formula & space group & theory & energy of mixing from YScCO and YGaCO in the R-3m structure [meV/atom] \\
\hline
GaSc$_{3}$Y$_{4}$C$_{4}$O$_{4}$ & Pm & r²SCAN & 14.75 \\